Calculated properties

DFT (r2SCAN) predicts that Th₃Tl₅ [#63] ((001) in-plane biaxial strain of +0.5%) has a longest distance from Th to its first shell of neighbours of 3.635 Å and a strain normal to the (001) plane of -0.418 %.
GFN1-xTB (tight binding) gives Pb4SSeTe2 [Pmm2] (-0.8% biaxial strain in the (001) plane) a volume of 27.0 Å³/atom.
HSE06@PBE gives Na₂OsO₄ [#189] a calculated smallest direct gap of 1.754 eV.
r2SCANh gives niobyl phosphate [#9] (remark: doubtful: the cell's symmetry or starting geometry may have kept it from a lower structure) a calculated smallest direct gap of 3.942 eV.